Q: What does transition-state theory on ωB97M-V//r2SCAN+rVV10 give for the reaction Si-H* + B2H6 → Si-B2H5* + H2 (ligand exchange on a hydrogen-ended surface) on silicon (100)-(2×1) surface, dimer dangling bonds each saturated by one H (slab model with a 1.18 nm² lateral cell) (remark: not checked against measurements; other bonds change too)?
A: The log10 of the rate of crossing the barrier in s⁻¹ (from the gas at 1 Torr, per free site, 100 °C) is -14.2, the log10 of the rate of crossing the barrier in s⁻¹ (from the gas at 1 Torr, per free site, 200 °C) is -10.6, the log10 of the rate of crossing the barrier in s⁻¹ (from the gas at 1 Torr, per free site, 300 °C) is -8.2, the log10 of the rate of crossing the barrier in s⁻¹ (from the gas at 1 Torr, per free site, 400 °C) is -6.5, the log10 of the rate constant of crossing the barrier in s⁻¹ (from the adsorbed state, 100 °C) is -7.1 and the log10 of the rate constant of crossing the barrier in s⁻¹ (from the adsorbed state, 200 °C) is -3.0.

Q: What does HSE give for w-ZnO:Cd with Cd at 25% of cation sites (zero stress, one Zn36Cd12O48 special quasirandom structure (SQS)) (remark: this method missed its lab check)?
A: The computed band gap (counting any defect levels) is 2.00 eV.

Q: What does HSE give for a substitutional vanadium impurity at the Zn site in rhombohedral ZnInGaO4 (R3m, no. 160) (ordered approximant, net defect charge +3 e) (remark: its small supercell probably lowers the symmetry)?
A: The on-site force constant of V (softest direction) is 35.6 eV/Å², the on-site force constant of V (intermediate direction) is 51.7 eV/Å² and the on-site force constant of V (stiffest direction) is 52.0 eV/Å².

Q: What does PBEsol on rescaled r2SCAN geometries give for the bound vacancy–oxygen pair in cubic V (Im-3m, no. 229) (equilibrium vacancies, 1 bar H2O + 1 bar H2, compound formation excluded) (remark: not checked against measurements; run without spin, though r2SCAN would give the crystal moments; beyond the dilute limit, so only a formal value)?
A: The log10 of the solubility in O atoms per host atom (100 °C) is -1.4, the log10 of the solubility in O atoms per host atom (400 °C) is -1.4 and the log10 of the solubility in O atoms per host atom (800 °C) is -1.3.